Calculated properties

amorphous SiO2 with 4.1 OH/nm², band of the antisymmetric C-H stretch of CH3 bonded to N (the higher in wavenumber of 2 such; 4 modes per cell) at the reacting site before the step O-H* + O-Hf(C5H5)(NMe2)2* → (O)2Hf(C5H5)(NMe2)* + HNMe2 (earlier: HfCp(NMe2)3 binds at O-H and loses NMe2 as HNMe2), simulation cell of 1.5 nm² | DFT-PBEsol (remark: not checked against measurements; one small patch, and a learned potential made the glass; rough, from few k-points) | infrared intensity (per cell, summed over both in-plane directions) 40 km/mol
(2×1) Si(001) with H termination everywhere else, band of the rock of SiH2 bonded to Cl and Ge (one mode per cell) at the reacting site after the step SiH2Cl2(g) → SiH2Cl* + Cl* (at the two atoms of one dimer (bare Si and bare Ge)), simulation cell of 2.4 nm² | rev-vdW-DF2 (remark: not checked against measurements; the product may have lower forms) | infrared intensity (per cell, field normal to the surface) 0.0 km/mol